monoclinic Ca₃Mg₇Pt₄ (space group C2/m) by r2SCAN => volume 21.4 Å³/atom
monoclinic Ba₂GeTe₂Se₂ (space group P2₁/m) by r2SCAN+rVV10 => elongation of the equilibrium shape 1.01, flatness of the equilibrium shape 1.219, share of the equilibrium shape on its main form of face 38 %, mean surface energy of the equilibrium shape 0.37 J/m², formation energy of a 5 nm particle -1.345 eV per atom, sphericity of the equilibrium shape 0.88
trigonal Mg₂Mn₂Nb₂O₉ (space group P3̄c1) by r2SCAN => energy of formation -2.72 eV/atom
monoclinic YInS₃ (space group P2₁/m) by HSE06 => calculated band gap 2.99 eV
cubic NiGaSi(100) (space group F4̄3m), no spin by r2SCAN => surface energy 1.79 J/m2
cubic BaAuGa (space group P2₁3) by r2SCAN => shear modulus 17 GPa, Young's modulus 47 GPa
orthorhombic LaInS₃ (space group Pnma) by r2SCAN => density 5.23 g/cm³, energy above competing phases 20 meV/atom, cohesive energy 4.67 eV/atom; vs experiment: LaInS3 (orthorhombic, Pbam): density 4.65 g/cm³ (directly measured density)
monoclinic Cu₂ZnSnTe₂Se₂(201̄) (space group C2) by r2SCAN+rVV10 => surface energy 0.53 J/m2